Crystal	System	Functional	Remark	log10 of the rate constant of the forward reaction in s⁻¹ at 200 °C	log10 of the rate constant of the forward reaction in s⁻¹ at 300 °C	log10 of the rate constant of the forward reaction in s⁻¹ at 400 °C	Base-10 logarithm of the per-site reverse rate constant in s⁻¹ at 300 °C and unit coverages
loss of one H atom from adsorbed CHC to the Ru(0001) surface, leaving C2* and H*, at a CO precoverage of 7.9 per nm²	slab cell with a surface area of 1.02 nm²	harmonic transition-state theory on r²SCAN+rVV10//rev-vdW-DF2	the same calculation in rev-vdW-DF2 missed its lab check on clean surfaces' barriers	-3.2	-0.3	1.8	4.9